First-principles data

According to DFT (r2SCAN), Ca2Pd3Ga9 (space group C2/c) has a main component Vzz of the EFG tensor at Ca of 0.41 ×10²¹ V/m², a calcium electric field gradient (EFG) asymmetry parameter of 0.19, an unsigned quadrupole coupling constant (QCC) of Ca of 0.403 MHz and a position of the highest-frequency peak in the calcium NQR spectrum of 0.086 MHz.